According to HSE06 on r2SCAN+rVV10 geometries, the antipolar Pbca phase of Hf0.5Zr0.5O2 with 12.5% cation-site Y and 6.25% anion-site F substitution (cell and ions relaxed to zero stress, single Hf14Zr14Y4O60F4 SQS cell) (remark: not checked against measurements) has an offset of the highest occupied level from that of the polar Pca2_1 phase, aligned at the anions of -0.11 eV and a ΔE_C relative to the polar Pca21 phase (aligned at the anions) of -0.16 eV.
According to HSE06 on r2SCAN+rVV10 geometries, cation-anion co-doped m-ZrO2 (P21/c), Nb on 6.25% of cation sites, N on 3.12% of anion sites (cell and ions relaxed to zero stress, single Zr30Nb2O62N2 SQS cell) (remark: not checked against measurements) has an offset of the highest occupied level from that of the polar Pca2_1 phase, aligned at the anions of -0.04 eV and a ΔE_C relative to the polar Pca21 phase (aligned at the anions) of -0.11 eV.
According to HSE06 on r2SCAN+rVV10 geometries, Pbcn-phase HfO2 with Sc and P substituting 6.25% and 6.25% of the cations, respectively (cell and ions relaxed to zero stress, single Hf28Sc2P2O64 SQS cell) (remark: not checked against measurements) has an offset of the highest occupied level from that of the polar Pca2_1 phase, aligned at the anions of -0.30 eV and a ΔE_C relative to the polar Pca21 phase (aligned at the anions) of -0.44 eV.
According to HSE06 on r2SCAN+rVV10 geometries, the nonpolar Pbcn phase of Hf0.5Zr0.5O2 with 3.12% cation-site Y and 1.56% anion-site H substitution (cell and ions relaxed to zero stress, single Zr16Hf15YO63H SQS cell) (remark: not checked against measurements) has an offset of the highest occupied level from that of the polar Pca2_1 phase, aligned at the anions of -0.29 eV and a ΔE_C relative to the polar Pca21 phase (aligned at the anions) of 0.12 eV.
At the HSE06 on r2SCAN+rVV10 geometries level, antipolar orthorhombic (Pbca) HfO2 with Se on 3.12% of the anion sites (Hf32O62Se2 periodic cell, no epitaxial constraint, relaxed lattice) (remark: not checked against measurements) shows an offset of the highest occupied level from that of the polar Pca2_1 phase, aligned at the anions of 0.00 eV and a ΔE_C relative to the polar Pca21 phase (aligned at the anions) of -0.15 eV.
According to HSE06 on r2SCAN+rVV10 geometries, centrosymmetric orthorhombic Pbcn HfO2 with Sr on 3.12% of the cation sites, O vacancies compensating the dopants on 1.56% of the O sites and uncompensated O vacancies on 1.56% of the O sites (cell and ions relaxed to zero stress, single Hf31SrO62 SQS cell) (remark: not checked against measurements) has an offset of the highest occupied level from that of the polar Pca2_1 phase, aligned at the anions of -0.18 eV and a ΔE_C relative to the polar Pca21 phase (aligned at the anions) of -0.35 eV.
At the HSE06 on r2SCAN+rVV10 geometries level, monoclinic (P21/c) ZrO2 with Zn on 3.12% of the cation sites and W on 3.12% of the cation sites (stress-free, one quasi-random Zr30ZnWO64 cell) (remark: not checked against measurements) shows an offset of the highest occupied level from that of the polar Pca2_1 phase, aligned at the anions of -0.02 eV and a ΔE_C relative to the polar Pca21 phase (aligned at the anions) of -0.10 eV.
At the HSE06 on r2SCAN+rVV10 geometries level, Si-doped monoclinic Hf0.5Zr0.5O2 (P21/c) with 6.25% of cation sites doped and uncompensated O vacancies on 1.56% of O sites (cell and ions relaxed to zero stress, single Hf15Zr15Si2O63 SQS cell) (remark: not checked against measurements) shows an offset of the highest occupied level from that of the polar Pca2_1 phase, aligned at the anions of 0.01 eV and a ΔE_C relative to the polar Pca21 phase (aligned at the anions) of 0.01 eV.
According to HSE06 on r2SCAN+rVV10 geometries, monoclinic (P21/c) Hf0.5Zr0.5O2 with Al on 9.38% of the cation sites and V on 9.38% of the cation sites (stress-free, one quasi-random Hf13Zr13Al3V3O64 cell) (remark: not checked against measurements) has an offset of the highest occupied level from that of the polar Pca2_1 phase, aligned at the anions of 0.08 eV and a ΔE_C relative to the polar Pca21 phase (aligned at the anions) of 0.35 eV.